[revPBE] zinc-blende GaN (space group F-43m), +1.5% uniaxial strain along [111], other dimensions held: strain energy per atom = 2.879 meV per atom, stress along the uniaxial loading direction (positive for tension) = 5.178 GPa
[MACE-MPA-0 (machine-learned potential)] β-quartz silica, under biaxial strain of -0.8% in the (10-10) plane: strain energy per atom = 1.208 meV per atom, mean in-plane stress (negative in compression) = -1.728 GPa
[rigid-ion Morse (force field)] orthorhombic ZrGe3O8 (space group C222), under biaxial strain of -3% in the (100) plane: strain energy per atom = 22.02 meV per atom, mean in-plane stress (negative in compression) = -10.75 GPa
[DFT-r2SCAN] α-CsCl (space group Pm-3m), +1.5% biaxial strain in the (111) plane: strain energy per atom = 1.229 meV per atom, mean in-plane stress (negative in compression) = 0.476 GPa
[SevenNet-l3i5 (machine-learned potential)] α-MnTe (space group P63/mmc), -2% biaxial strain in the (0001) plane (remark: doubtful: it relaxed to a cell whose proportions differ from the given one's by over 8%): strain energy per atom = 5.044 meV per atom, mean in-plane stress (negative in compression) = -1.692 GPa
[Tersoff (force field)] Si3Ge5 (space group Pm), +2% biaxial strain in the (010) plane, other dimensions held: strain energy per atom = 10.64 meV per atom, mean in-plane stress (negative in compression) = 3.777 GPa
[optB88-vdW] trigonal InAlAs2 (space group P3m1), +3.6% [0001] uniaxial strain (remark: doubtful: it includes the strain energy of another functional's geometry): strain energy per atom = -0.785 meV per atom
[rev-vdW-DF2] monoclinic PtPdSe4 (space group P2_1/c), -2% [001] uniaxial strain: strain energy per atom = 4.744 meV per atom, stress along the uniaxial loading direction (positive for tension) = -3.387 GPa
[PET-OMAD-S (machine-learned potential)] orthorhombic In7PAs3Sb3 (space group Imm2), under biaxial strain of -2% in the (001) plane: strain energy per atom = 4.705 meV per atom, mean in-plane stress (negative in compression) = -1.241 GPa
[PBE+D3] trigonal MgZn3S2Se2 (space group P3m1), -2.25% [0001] uniaxial strain: strain energy per atom = 3.195 meV per atom, stress along the uniaxial loading direction (positive for tension) = -2.080 GPa
[DFT-PBEsol] alpha2-trititanium aluminide, under biaxial strain of -0.75% in the (0001) plane: strain energy per atom = 1.601 meV per atom, mean in-plane stress (negative in compression) = -1.851 GPa
[r2SCAN+D4] tetragonal Cd2SSe (space group P4/mmm), +0.8% [001] uniaxial strain: strain energy per atom = 0.450 meV per atom, stress along the uniaxial loading direction (positive for tension) = 0.836 GPa